Relaxed structures from a DFT study of Al on Si's site at the C core of the 30° Shockley partial in SiC (F-43m)

They can include metastable forms and reference structures, such as a clean host or a free molecule. Learned potentials proposed many of the starting structures, and made any amorphous part.

The defect in the dipole's cell (AlC288Si287, charge -1), relaxed in r2SCAN:
576
Lattice="16.4965 -15.1155 0.7512 15.6266 15.1155 -0.6638 0 0 12.3218" pbc="T T T"
C 9.607 7.23 -0.273
Si 20.336 5.344 -0.166
C 20.309 7.21 -0.17
Si 11.404 7.853 -0.189
Si 22.078 7.87 -0.223
C 11.423 9.748 -0.168
C 16.852 2.195 -0.055
Si 13.273 2.826 -0.092
Si 18.616 2.829 -0.08
C 13.223 4.712 -0.142
C 18.568 4.708 -0.123
Si 15.004 5.337 -0.121
C 14.985 7.223 -0.132
Si 16.766 7.85 -0.127
C 16.766 9.736 -0.103
Si 13.219 10.37 -0.107
Si 18.547 10.359 -0.121
C 18.568 12.247 -0.07
Si 11.668 0.303 0.04
Si 16.934 0.31 0.031
C 13.268 12.261 -0.037
Si 15.069 12.897 -0.018
C 9.98 -0.352 0.114
Si 9.978 -2.253 0.23
Si 20.633 -2.187 0.179
C 22.52 -5.332 0.318
C 24.322 -2.76 0.334
Al 8.253 -4.837 0.36
Si 24.315 -4.681 0.388
C 8.286 -2.932 0.363
C 6.374 -5.418 0.465
Si 4.712 -2.236 0.548
Si 26.15 -2.174 0.653
C 4.732 -0.334 0.658
Si 3.048 0.318 0.744
C 31.683 -0.322 0.844
Si 29.93 0.317 0.896
C 3.234 2.212 0.914
C 26.304 -0.287 0.955
Si 5.056 2.823 0.975
Si 26.524 2.896 1.136
C 5.097 4.717 1.058
C 26.546 4.763 1.169
Si 6.903 5.32 1.189
Si 8.708 7.873 1.241
C 7.357 -0.48 1.265
C 8.785 2.151 1.317
C 24.752 2.347 1.257
C 10.525 4.704 1.328
Si 22.996 5.395 1.287
C 22.983 7.256 1.297
Si 10.565 2.81 1.383
Si 21.272 2.848 1.401
C 15.902 4.709 1.427
C 21.235 4.727 1.366
Si 12.313 5.334 1.381
Si 17.677 5.339 1.416
C 12.303 7.225 1.365
C 17.653 7.221 1.409
Si 14.092 7.851 1.406
Si 19.43 7.851 1.379
C 14.103 9.741 1.433
C 19.413 9.731 1.41
Si 15.891 10.368 1.449
C 23.088 -0.31 1.49
C 14.181 2.195 1.472
C 19.516 2.204 1.465
Si 15.951 2.824 1.473
C 15.933 12.259 1.51
Si 17.723 12.893 1.497
C 12.526 -0.325 1.619
C 17.846 -0.318 1.583
Si 8.998 0.269 1.567
Si 14.278 0.308 1.582
Si 19.6 0.321 1.551
Si 24.728 0.529 1.592
C 14.402 -12.903 1.692
Si 16.185 -12.272 1.672
C 16.232 -10.382 1.731
Si 18.017 -9.754 1.742
Si 16.219 -4.72 1.738
C 16.175 -2.834 1.688
Si 12.605 -2.214 1.706
Si 17.942 -2.203 1.684
Si 12.689 -9.735 1.779
C 12.692 -7.857 1.797
C 18.033 -7.864 1.765
Si 14.463 -7.23 1.765
Si 19.819 -7.237 1.8
C 14.449 -5.347 1.752
C 19.812 -5.346 1.781
Si 10.877 -4.743 1.826
Si 21.598 -4.711 1.829
C 10.86 -2.853 1.782
C 21.557 -2.822 1.764
Si 7.369 -2.301 1.828
Si 23.334 -2.157 1.785
C 23.415 -7.884 1.919
Si 9.141 -7.234 1.908
C 9.163 -5.403 1.984
C 25.22 -5.33 1.964
Si 5.568 -4.772 2.001
C 5.591 -2.892 2.037
Si 27.026 -4.727 2.112
Si 5.797 0.278 2.112
C 27.066 -2.834 2.188
Si 28.885 -2.217 2.263
C 2.188 -0.326 2.278
Si 0.443 0.314 2.327
C 29.031 -0.323 2.415
Si 27.298 0.324 2.504
C 5.985 2.16 2.506
C 27.379 2.223 2.646
Si 25.664 5.383 2.735
Si 7.815 2.745 2.779
Si 23.891 2.949 2.826
C 7.812 4.666 2.766
C 23.877 4.798 2.816
Si 9.606 5.32 2.841
C 9.607 7.229 2.808
Si 22.097 7.872 2.85
C 22.164 2.224 2.942
C 13.218 4.706 2.939
Si 20.344 5.352 2.913
C 14.985 7.223 2.949
C 20.322 7.23 2.909
Si 11.403 7.854 2.892
C 11.419 9.751 2.914
Si 22.225 0.334 3.041
C 11.482 2.184 2.966
C 16.857 2.198 3.025
Si 13.264 2.817 2.991
Si 18.619 2.833 3
C 18.574 4.715 2.956
Si 15.002 5.335 2.959
Si 16.768 7.851 2.953
C 16.77 9.74 2.981
Si 13.216 10.371 2.975
Si 18.553 10.366 2.96
C 13.259 12.263 3.047
C 18.599 12.259 3.009
C 15.193 -0.32 3.128
C 20.487 -0.31 3.119
Si 11.582 0.299 3.131
Si 16.945 0.312 3.109
Si 15.059 12.896 3.065
C 17.059 -12.904 3.201
Si 18.855 -12.275 3.213
C 13.515 -2.841 3.246
C 18.856 -2.832 3.249
Si 15.271 -2.206 3.216
C 9.79 -0.343 3.214
Si 13.529 -12.265 3.252
C 13.568 -10.377 3.303
C 18.905 -10.383 3.284
Si 20.701 -9.762 3.339
Si 15.346 -9.749 3.28
C 15.357 -7.861 3.301
Si 17.136 -7.234 3.301
C 11.803 -5.359 3.348
C 17.123 -5.346 3.287
Si 13.556 -4.725 3.296
Si 18.902 -4.719 3.304
Si 9.942 -2.225 3.309
Si 20.629 -2.193 3.264
C 10.038 -7.881 3.418
C 20.721 -7.864 3.355
Si 11.802 -7.235 3.352
Si 22.516 -7.238 3.431
C 22.522 -5.328 3.398
Si 8.23 -4.746 3.449
C 24.332 -2.75 3.41
C 6.454 -5.372 3.536
Si 24.318 -4.677 3.467
C 8.179 -2.817 3.453
Si 4.773 -2.245 3.619
Si 26.18 -2.186 3.731
C 4.946 -0.347 3.714
Si 3.148 0.302 3.807
C 31.655 -0.323 3.93
C 26.421 -0.319 4.047
Si 29.908 0.317 3.987
Si 24.775 0.527 3.957
C 3.259 2.199 3.988
Si 5.072 2.811 4.048
C 5.103 4.711 4.132
Si 26.539 2.899 4.223
C 24.782 2.34 4.343
C 26.555 4.763 4.253
Si 6.905 5.318 4.266
Si 8.707 7.873 4.321
C 8.749 2.127 4.416
C 10.516 4.692 4.411
C 21.234 4.73 4.446
Si 22.994 5.394 4.374
C 12.301 7.221 4.445
C 22.983 7.257 4.377
C 14.183 2.194 4.55
C 19.513 2.206 4.546
Si 10.55 2.793 4.47
Si 21.269 2.849 4.484
C 15.903 4.71 4.507
Si 12.309 5.328 4.462
Si 17.678 5.34 4.496
C 17.656 7.222 4.489
Si 14.091 7.849 4.486
Si 19.433 7.85 4.46
C 14.103 9.74 4.512
C 19.426 9.729 4.485
Si 15.891 10.368 4.528
C 23.198 -0.273 4.597
Si 14.282 0.307 4.644
Si 19.589 0.322 4.64
Si 15.952 2.825 4.552
C 15.934 12.259 4.584
Si 17.725 12.895 4.568
C 12.532 -0.329 4.666
C 17.838 -0.318 4.668
C 14.395 -12.903 4.774
Si 16.18 -12.271 4.753
C 16.23 -10.381 4.811
Si 18.016 -9.751 4.823
C 18.033 -7.86 4.845
Si 14.467 -7.231 4.848
C 14.455 -5.348 4.837
Si 16.223 -4.72 4.821
C 10.857 -2.86 4.835
C 16.174 -2.834 4.771
C 21.575 -2.809 4.844
Si 12.608 -2.216 4.772
Si 17.94 -2.202 4.766
Si 8.928 0.257 4.821
Si 12.695 -9.735 4.862
C 12.697 -7.858 4.881
Si 19.821 -7.234 4.881
C 19.817 -5.341 4.861
Si 10.889 -4.743 4.881
Si 21.605 -4.704 4.909
Si 23.364 -2.14 4.873
C 23.415 -7.885 4.998
Si 9.14 -7.249 4.958
C 9.126 -5.384 4.967
C 25.218 -5.33 5.045
Si 5.576 -4.77 5.098
Si 7.339 -2.301 5.098
Si 27.023 -4.727 5.198
C 5.576 -2.9 5.15
C 27.061 -2.835 5.282
C 2.201 -0.323 5.322
Si 28.878 -2.211 5.352
Si 0.451 0.314 5.383
Si 5.72 0.288 5.366
C 29.007 -0.317 5.519
Si 27.252 0.334 5.605
C 5.955 2.179 5.603
C 7.34 -0.49 5.681
C 27.38 2.225 5.732
C 7.806 4.673 5.848
Si 25.659 5.387 5.812
Si 7.797 2.757 5.871
Si 23.897 2.908 5.894
C 23.882 4.778 5.891
Si 9.604 5.321 5.922
C 9.607 7.229 5.888
Si 22.095 7.863 5.934
C 11.499 2.185 6.044
C 22.161 2.226 6.017
C 13.222 4.71 6.019
C 18.572 4.714 6.037
Si 15.004 5.337 6.039
Si 20.342 5.349 5.995
C 14.986 7.223 6.029
C 20.322 7.226 5.99
Si 11.403 7.852 5.972
Si 16.768 7.851 6.034
C 11.422 9.747 5.993
Si 18.55 10.361 6.039
Si 22.258 0.345 6.104
C 16.854 2.197 6.106
Si 13.271 2.823 6.069
Si 18.618 2.832 6.081
C 16.769 9.737 6.058
Si 13.218 10.37 6.054
C 18.568 12.247 6.091
C 13.268 12.261 6.124
Si 15.068 12.897 6.143
C 15.175 -0.32 6.21
C 20.504 -0.303 6.182
Si 11.666 0.297 6.201
Si 16.935 0.311 6.191
C 17.062 -12.905 6.276
Si 13.528 -12.267 6.337
Si 18.86 -12.276 6.287
C 13.503 -2.837 6.326
C 18.859 -2.829 6.327
Si 15.265 -2.206 6.297
Si 20.633 -2.186 6.34
C 9.974 -0.364 6.275
C 13.57 -10.379 6.385
C 18.907 -10.384 6.358
Si 20.703 -9.767 6.415
Si 15.347 -9.75 6.362
C 15.36 -7.863 6.382
C 20.722 -7.868 6.434
Si 11.8 -7.233 6.43
Si 17.138 -7.234 6.382
C 11.783 -5.353 6.421
C 17.128 -5.346 6.368
Si 13.549 -4.723 6.374
Si 18.905 -4.717 6.384
Si 9.988 -2.257 6.389
C 10.027 -7.858 6.49
Si 22.516 -7.241 6.511
C 22.52 -5.332 6.479
Si 8.256 -4.818 6.526
Si 24.315 -4.681 6.549
C 8.272 -2.995 6.521
C 24.322 -2.76 6.495
C 6.461 -5.39 6.616
Si 4.709 -2.236 6.709
Si 26.15 -2.174 6.814
C 4.735 -0.337 6.819
Si 3.049 0.317 6.905
C 31.683 -0.322 7.005
C 26.304 -0.287 7.116
Si 29.93 0.317 7.058
C 3.236 2.211 7.075
Si 5.058 2.819 7.136
C 5.098 4.715 7.219
Si 26.525 2.891 7.297
C 26.549 4.758 7.327
C 7.368 -0.502 7.42
C 24.753 2.346 7.418
Si 6.903 5.319 7.35
Si 22.997 5.392 7.449
Si 8.707 7.873 7.402
C 8.784 2.145 7.478
Si 10.564 2.807 7.545
C 10.524 4.701 7.489
C 21.236 4.729 7.527
Si 12.313 5.333 7.542
C 12.303 7.224 7.526
C 22.985 7.256 7.458
Si 19.435 7.852 7.542
C 14.181 2.195 7.633
C 19.516 2.205 7.626
Si 15.951 2.825 7.634
Si 21.273 2.848 7.562
C 15.903 4.71 7.588
Si 17.678 5.34 7.578
C 17.657 7.223 7.569
Si 14.092 7.851 7.566
C 14.102 9.741 7.593
C 19.429 9.732 7.561
Si 15.89 10.369 7.608
C 17.846 -0.317 7.744
C 23.088 -0.31 7.651
Si 9.001 0.265 7.732
Si 14.278 0.308 7.743
Si 19.601 0.321 7.712
C 15.933 12.259 7.67
Si 17.722 12.894 7.658
Si 16.185 -12.272 7.833
C 16.175 -2.834 7.848
Si 17.943 -2.202 7.844
C 12.525 -0.326 7.779
Si 24.728 0.529 7.753
C 14.402 -12.904 7.854
C 16.232 -10.382 7.892
Si 18.017 -9.755 7.904
Si 12.692 -9.738 7.939
C 18.033 -7.864 7.926
Si 14.467 -7.232 7.925
C 14.455 -5.348 7.91
C 19.813 -5.346 7.942
Si 16.223 -4.719 7.898
C 10.856 -2.854 7.94
C 21.558 -2.822 7.925
Si 12.608 -2.213 7.867
Si 23.334 -2.158 7.946
C 12.696 -7.86 7.956
Si 19.82 -7.237 7.961
Si 10.889 -4.739 7.975
Si 21.598 -4.711 7.99
Si 7.362 -2.307 8.005
C 23.415 -7.885 8.08
Si 9.14 -7.247 8.057
C 9.127 -5.381 8.055
C 25.219 -5.33 8.125
Si 5.58 -4.764 8.176
C 5.589 -2.891 8.199
Si 27.025 -4.727 8.273
C 27.066 -2.834 8.349
Si 5.798 0.271 8.276
Si 28.884 -2.216 8.424
C 2.188 -0.325 8.438
Si 0.443 0.315 8.488
C 29.03 -0.323 8.576
Si 27.298 0.324 8.666
C 5.988 2.155 8.666
C 27.379 2.223 8.808
Si 7.817 2.744 8.942
C 7.812 4.665 8.927
Si 25.664 5.382 8.889
Si 23.891 2.95 8.987
C 23.878 4.799 8.977
Si 9.606 5.32 9.002
C 9.607 7.229 8.969
Si 22.098 7.873 9.019
C 11.483 2.184 9.127
C 22.164 2.224 9.102
C 13.219 4.706 9.099
C 18.574 4.716 9.117
Si 15.002 5.335 9.12
Si 20.344 5.353 9.076
C 14.985 7.223 9.109
C 20.323 7.231 9.07
Si 11.403 7.854 9.053
Si 16.768 7.852 9.114
C 16.77 9.74 9.135
C 11.419 9.75 9.074
Si 13.216 10.371 9.136
Si 18.554 10.366 9.118
Si 22.224 0.334 9.202
C 16.857 2.198 9.185
Si 13.265 2.818 9.152
Si 18.62 2.833 9.161
C 13.259 12.263 9.208
C 18.599 12.259 9.168
Si 15.059 12.897 9.225
C 15.193 -0.32 9.288
C 20.487 -0.31 9.28
Si 11.582 0.3 9.295
Si 16.945 0.312 9.27
C 17.059 -12.904 9.362
Si 13.529 -12.265 9.414
Si 18.856 -12.275 9.374
C 18.905 -10.383 9.444
Si 15.346 -9.749 9.442
C 17.123 -5.346 9.449
Si 13.557 -4.725 9.45
C 13.515 -2.84 9.405
C 18.855 -2.832 9.41
Si 15.271 -2.206 9.377
Si 20.629 -2.193 9.425
C 9.791 -0.342 9.377
C 13.568 -10.377 9.465
Si 20.701 -9.762 9.499
C 15.356 -7.861 9.463
C 20.721 -7.864 9.515
Si 11.803 -7.235 9.507
Si 17.135 -7.234 9.463
C 11.804 -5.358 9.492
Si 18.902 -4.719 9.465
Si 9.943 -2.224 9.478
C 10.04 -7.881 9.562
Si 22.516 -7.238 9.592
C 22.522 -5.329 9.559
Si 8.232 -4.745 9.613
Si 24.318 -4.677 9.628
C 8.181 -2.818 9.612
C 24.331 -2.75 9.571
C 6.456 -5.372 9.699
Si 4.773 -2.245 9.789
Si 26.18 -2.186 9.892
C 4.944 -0.347 9.875
Si 3.147 0.302 9.967
C 31.655 -0.323 10.091
Si 29.907 0.318 10.148
Si 24.775 0.528 10.118
C 3.259 2.199 10.149
C 26.421 -0.319 10.208
Si 5.072 2.811 10.209
C 5.103 4.712 10.291
Si 26.538 2.903 10.384
C 26.552 4.768 10.412
Si 6.905 5.319 10.427
C 24.782 2.341 10.504
Si 22.994 5.399 10.537
C 22.983 7.26 10.539
Si 8.708 7.873 10.482
C 8.751 2.131 10.576
Si 10.551 2.796 10.632
Si 21.268 2.849 10.645
C 10.517 4.694 10.572
C 21.234 4.728 10.607
Si 12.31 5.329 10.623
C 12.301 7.222 10.606
C 17.653 7.221 10.649
Si 14.091 7.849 10.646
Si 19.43 7.85 10.624
C 19.411 9.729 10.637
C 14.183 2.195 10.711
C 19.512 2.205 10.707
Si 15.952 2.825 10.713
C 15.903 4.709 10.668
Si 17.677 5.339 10.658
C 14.104 9.74 10.672
Si 15.892 10.368 10.687
C 15.935 12.259 10.745
Si 17.725 12.894 10.73
C 12.534 -0.327 10.827
C 17.838 -0.318 10.829
C 23.198 -0.273 10.757
Si 14.282 0.308 10.805
Si 19.589 0.321 10.801
C 14.394 -12.903 10.935
Si 16.18 -12.27 10.914
C 16.173 -2.834 10.932
Si 12.605 -2.216 10.934
Si 17.939 -2.203 10.927
C 16.229 -10.38 10.973
Si 18.015 -9.751 10.984
Si 12.692 -9.732 11.022
C 12.693 -7.855 11.04
C 18.033 -7.86 11.006
Si 14.464 -7.229 11.008
Si 19.82 -7.234 11.042
C 9.172 -5.409 11.037
C 14.449 -5.346 10.996
C 19.816 -5.341 11.022
Si 10.885 -4.746 11.031
Si 16.219 -4.719 10.981
C 10.859 -2.857 10.995
C 21.574 -2.809 11.005
Si 23.364 -2.14 11.034
Si 8.927 0.262 10.987
Si 9.144 -7.238 11.108
Si 21.604 -4.704 11.071
C 23.416 -7.885 11.158
C 25.218 -5.33 11.206
Si 5.567 -4.775 11.278
C 5.579 -2.899 11.313
Si 7.348 -2.293 11.276
Si 27.024 -4.727 11.359
C 27.061 -2.835 11.443
Si 28.878 -2.21 11.513
C 2.2 -0.323 11.482
Si 0.451 0.314 11.544
Si 5.717 0.296 11.529
C 29.006 -0.316 11.68
C 7.334 -0.468 11.839
Si 27.251 0.336 11.766
C 5.951 2.187 11.765
C 27.379 2.228 11.893
Si 7.796 2.759 12.032
C 7.806 4.675 12.009
Si 25.655 5.396 11.973
Si 23.896 2.911 12.055
C 23.881 4.779 12.052
Si 9.604 5.322 12.083
C 11.502 2.191 12.205
C 22.161 2.226 12.178
C 20.503 -0.304 12.343
Si 22.258 0.345 12.264
C 17.062 -12.904 12.436
Si 18.859 -12.276 12.448
C 15.175 -0.32 12.371
Si 13.528 -12.265 12.498
C 13.568 -10.377 12.546
C 18.907 -10.384 12.519
Si 15.346 -9.749 12.523
C 15.357 -7.861 12.543
Si 17.135 -7.234 12.543
C 17.124 -5.346 12.529
Si 13.541 -4.722 12.536
Si 18.903 -4.717 12.545
C 13.502 -2.836 12.487
C 18.858 -2.83 12.488
Si 15.263 -2.206 12.458
Si 20.703 -9.766 12.576
C 20.722 -7.867 12.594
Si 11.793 -7.227 12.592
C 11.776 -5.35 12.583
C 10.023 -7.852 12.652
Si 22.516 -7.241 12.671
